First-principles data

When recoil-free γ-ray resonance absorption by iridium-193 in Ba2AgIrO6 in Fm-3m is calculated with r²SCAN, the Ir isomer shift relative to Ir metal is 0.93 mm/s and the electric quadrupole splitting at the iridium nucleus is 0.00 mm/s.